DFT results

formula	case	functional	remark	result
Si(100)-(2×1), with one H on each dimer atom	reaction Si-H* + PH3 → Si-PH2* + H2, 1.18 nm² cell	r2SCAN+rVV10	-	H-H separation at the saddle point (bond formed in the reaction) 1.28 Å; dTS(P–Si) of the bond formed in the reaction 2.34 Å; Si–H separation at the saddle point for the bond that breaks 1.80 Å; P–H separation at the saddle point for the bond that breaks 1.54 Å; lower bound for the imaginary normal-mode frequency of the first-order saddle point 1369 cm^-1
amorphous SiO₂ after drying, with 1.4 free OH/nm² and exposed, strained Si centers	C atom (bonded to 3 H and Al; C-Al 1.94 Å) of intact adsorbed AlMe2(OiPr), 0.69 nm⁻² coverage	r2SCAN+rVV10	one small patch, and a learned potential made the glass; the surface is metastable, as it has a lower form; at best metastable, as a reacted form is lower	shortest C-H bond distance 1.09 Å; longest C-H bond distance 1.10 Å; z − z(top heavy atom of the adsorbate-free surface) -1.2 Å
gas-phase reaction Y(tfac)3 → Y(tfac)2 + tfac	tfac: trifluoroacetylacetonato	ωB97M(2)//PBE0-D3(BJ)	not checked against measurements; the functionals disagree widely	bond dissociation enthalpy (BDE) at 298 K 518.1 kJ mol⁻¹
amorphous phase of In-Ga-Zn-O with 1:3:2 cation stoichiometry	Zn atom (bonded to 5 O; 3.28 Å from the defect) at an O vacancy holding one H (charge +1; as H on metal; the missing O was bonded to 1 In, 1 Ga and 1 Zn; nearest metals Zn at 1.7 Å, Ga at 2.0 Å, In at 2.6 Å, Ga at 3.1 Å and Ga at 3.2 Å)	r2SCAN	such values missed their lab check; a learned potential made the glass	QCC C_Q for Zn-67 17.2 MHz; quadrupolar asymmetry parameter ηQ 0.82
a Si dangling bond (backed by one Ge, one O and one Si) near the interface of SiO2 on Si0.5Ge0.5(001) strained to Si	0.7 Å into the Si0.5Ge0.5 from interface 2, total charge 0, reaction: Si• + H2 → Si-H + H	RPBE	one path at one site in one model; the released atom ends up bonded, not free; the same calculation in HSE06 missed its lab check	forward activation energy 0.33 eV
gaseous RhF(CO)2	name: dicarbonylfluororhodium	ωB97X-D3(BJ)	-	ZPVE 0.516 eV; min. harmonic vib. freq. 99 cm^-1; highest harmonic frequency ω_max 2208 cm^-1
purple gold (AuAl₂)	at the r2SCAN equilibrium geometry	r2SCAN + spin-orbit coupling	-	average carrier speed at the Fermi level 11.5 ×10⁵ m/s
HfO₂(1̄11) (monoclinic, hydroxylated, terminal OH 2.3/nm², bridging OH 2.3/nm²)	aniline adsorbed, 1.31 nm² supercell	transition-state theory on ωB97M-V//r2SCAN+rVV10	not checked against measurements	Arrhenius Ea for molecular desorption at 250 °C 1.70 eV; log10[k_des,mol (s⁻¹)] at 150 °C -2.1; log10[k_des,mol (s⁻¹)] at 250 °C 1.7; log10[k_des,mol (s⁻¹)] at 350 °C 4.3; log10[k_des,mol (s⁻¹)] at 450 °C 6.2